We ran HSE06 on r2SCAN geometries on an In atom (bonded to 6 O; 3.98 Å from the defect) at interstitial H (charge -1; as a hydroxyl; nearest metals Zn at 2.4 Å, Zn at 2.4 Å, Ga at 3.1 Å, In at 3.4 Å and Ga at 3.4 Å) in amorphous InGaZnO_x (In/Ga/Zn molar ratio 1/1/4) (remark: such values missed their lab check, which had only other elements; a learned potential made the glass; metals trap two of the electrons, and in HSE06 such forms are almost never as stable as charge +1) and found that its ¹¹⁵In quadrupolar coupling constant C_Q is 351 MHz.
We ran HSE06 on r2SCAN geometries on an In atom (bonded to 6 O; 2.70 Å from the defect) at interstitial H (charge +1; as a hydroxyl; nearest metals In at 2.5 Å, Zn at 2.5 Å, Zn at 2.7 Å, Zn at 2.7 Å and In at 2.7 Å) in amorphous InGaZnO4 generated with a cooling rate of 270 K/ps (remark: such values missed their lab check, which had only other elements; a learned potential made the glass) and found that its ¹¹⁵In quadrupolar coupling constant C_Q is -209 MHz.